DFT results

Within HSE06 (partly with r²SCAN force constants) + T-matrix and Boltzmann transport, a F_{C} center in 4H-carborundum (4H structure, off-center F_C(h) with charge +1, phonon scattering by carriers excluded, direction-averaged) (remark: the same calculation in r2SCAN missed its lab check on dopants that give free carriers; the defect's scattering is probably a little low; from a small supercell, whose images affect the defect strongly) is found to have a phononic thermal conductivity at room temperature with 1 × 10¹⁷ defects per cubic centimeter of 468 W m⁻¹ K⁻¹, a κ_lat(300 K) at a defect concentration of 1×10¹⁸ cm⁻³ of 443 W m⁻¹ K⁻¹, a 300 K lattice thermal conductivity at a defect density of 1E19 cm-3 of 334 W m⁻¹ K⁻¹ and a lattice thermal conductivity κL (300 K, 1e20 defects/cm³) of 168 W m⁻¹ K⁻¹.